Q: What does r²SCAN give for Cu1 Pt1 S2 in Pmna (remark: metallic, and in good metals electrons carry most of the heat)?
A: The ratio of bulk to shear moduli (K/G) is 4.57, the longitudinal sound velocity vL is 4.32 km s⁻¹, the shear wave velocity is 1.78 km s⁻¹, the average sound velocity is 2.01 km s⁻¹, the Debye temperature θD is 227 K and the minimum phonon thermal conductivity is 0.63 W/(m K).

Q: What does r²SCAN+rVV10 give for cyclopentadienylzirconium tribromide in P-1?
A: The ratio of bulk to shear moduli (K/G) is 1.94, the longitudinal sound velocity vL is 2.87 km s⁻¹, the shear wave velocity is 1.58 km s⁻¹, the average sound velocity is 1.77 km s⁻¹, the Debye temperature θD is 216 K and the minimum phonon thermal conductivity is 0.56 W/(m K).

Task: estimate the r²SCAN result for ordered CrAs0.25P0.75 in Pmm2 (remark: metallic, and in good metals electrons carry most of the heat).
Answer: ratio of bulk to shear moduli (K/G) 1.49, longitudinal sound velocity vL 6.24 km s⁻¹, shear wave velocity 3.71 km s⁻¹, average sound velocity 4.11 km s⁻¹, Debye temperature θD 496 K and minimum phonon thermal conductivity 1.2 W/(m K)

Task: estimate the r²SCAN result for Bi12O16(PO4) in I23 (remark: metallic, and in good metals electrons carry most of the heat).
Answer: ratio of bulk to shear moduli (K/G) 1.94, longitudinal sound velocity vL 3.29 km s⁻¹, shear wave velocity 1.82 km s⁻¹, average sound velocity 2.02 km s⁻¹, Debye temperature θD 238 K and minimum phonon thermal conductivity 0.60 W/(m K)

Q: What does r²SCAN give for Cr1 S8 Ta4 in P63/mmc (remark: metallic, and in good metals electrons carry most of the heat)?
A: The ratio of bulk to shear moduli (K/G) is 1.25, the longitudinal sound velocity vL is 4.92 km s⁻¹, the shear wave velocity is 3.06 km s⁻¹, the average sound velocity is 3.38 km s⁻¹, the Debye temperature θD is 384 K and the minimum phonon thermal conductivity is 0.90 W/(m K).

Q: What does r²SCAN give for Co1 Cu1 Pt2 in P4/mmm (remark: metallic, and in good metals electrons carry most of the heat)?
A: The ratio of bulk to shear moduli (K/G) is 2.46, the longitudinal sound velocity vL is 4.65 km s⁻¹, the shear wave velocity is 2.39 km s⁻¹, the average sound velocity is 2.67 km s⁻¹, the Debye temperature θD is 335 K and the minimum phonon thermal conductivity is 0.93 W/(m K).

Task: estimate the r²SCAN result for Mo5 Ti1 in Cmmm (remark: metallic, and in good metals electrons carry most of the heat).
Answer: ratio of bulk to shear moduli (K/G) 2.25, longitudinal sound velocity vL 6.45 km s⁻¹, shear wave velocity 3.41 km s⁻¹, average sound velocity 3.81 km s⁻¹, Debye temperature θD 454 K and minimum phonon thermal conductivity 1.2 W/(m K)

Task: estimate the r²SCAN result for PaP2 in P4/nmm (remark: metallic, and in good metals electrons carry most of the heat).
Answer: ratio of bulk to shear moduli (K/G) 1.92, longitudinal sound velocity vL 5.14 km s⁻¹, shear wave velocity 2.85 km s⁻¹, average sound velocity 3.17 km s⁻¹, Debye temperature θD 351 K and minimum phonon thermal conductivity 0.83 W/(m K)

Q: What does r²SCAN give for Ag4In3Sn in Pmm2 (remark: metallic, and in good metals electrons carry most of the heat)?
A: The ratio of bulk to shear moduli (K/G) is 4.19, the longitudinal sound velocity vL is 3.15 km s⁻¹, the shear wave velocity is 1.34 km s⁻¹, the average sound velocity is 1.52 km s⁻¹, the Debye temperature θD is 163 K and the minimum phonon thermal conductivity is 0.42 W/(m K).

Task: estimate the r²SCAN+rVV10 result for Au1 La4 Se1 Te2 in P2/m (remark: metallic, and in good metals electrons carry most of the heat).
Answer: ratio of bulk to shear moduli (K/G) 2.31, longitudinal sound velocity vL 3.69 km s⁻¹, shear wave velocity 1.93 km s⁻¹, average sound velocity 2.16 km s⁻¹, Debye temperature θD 204 K and minimum phonon thermal conductivity 0.42 W/(m K)

Q: What does r²SCAN give for Ca1 Se2 in I4/mcm?
A: The ratio of bulk to shear moduli (K/G) is 1.65, the longitudinal sound velocity vL is 4.53 km s⁻¹, the shear wave velocity is 2.62 km s⁻¹, the average sound velocity is 2.91 km s⁻¹, the Debye temperature θD is 298 K and the minimum phonon thermal conductivity is 0.64 W/(m K).

Task: estimate the r²SCAN result for Mg2 Nb1 Pd9 in P4/mmm (remark: metallic, and in good metals electrons carry most of the heat).
Answer: ratio of bulk to shear moduli (K/G) 2.61, longitudinal sound velocity vL 4.90 km s⁻¹, shear wave velocity 2.47 km s⁻¹, average sound velocity 2.77 km s⁻¹, Debye temperature θD 333 K and minimum phonon thermal conductivity 0.89 W/(m K)

Q: What does r²SCAN give for Co2NiRh in I-4m2 (remark: metallic, and in good metals electrons carry most of the heat)?
A: The ratio of bulk to shear moduli (K/G) is 2.33, the longitudinal sound velocity vL is 5.91 km s⁻¹, the shear wave velocity is 3.09 km s⁻¹, the average sound velocity is 3.45 km s⁻¹, the Debye temperature θD is 453 K and the minimum phonon thermal conductivity is 1.3 W/(m K).

Q: What does r²SCAN give for Co4 Ga5 Pt1 in P4/mmm (remark: metallic, and in good metals electrons carry most of the heat)?
A: The ratio of bulk to shear moduli (K/G) is 2.74, the longitudinal sound velocity vL is 5.14 km s⁻¹, the shear wave velocity is 2.54 km s⁻¹, the average sound velocity is 2.86 km s⁻¹, the Debye temperature θD is 368 K and the minimum phonon thermal conductivity is 1.1 W/(m K).

Q: What does r²SCAN give for N2 S1 Se2 Y4 in C2/m?
A: The ratio of bulk to shear moduli (K/G) is 1.77, the longitudinal sound velocity vL is 5.33 km s⁻¹, the shear wave velocity is 3.02 km s⁻¹, the average sound velocity is 3.36 km s⁻¹, the Debye temperature θD is 356 K and the minimum phonon thermal conductivity is 0.80 W/(m K).

Task: estimate the r²SCAN result for Ag1 As4 La2 Rh3 in P-4m2 (remark: metallic, and in good metals electrons carry most of the heat).
Answer: ratio of bulk to shear moduli (K/G) 2.74, longitudinal sound velocity vL 4.68 km s⁻¹, shear wave velocity 2.32 km s⁻¹, average sound velocity 2.60 km s⁻¹, Debye temperature θD 289 K and minimum phonon thermal conductivity 0.72 W/(m K)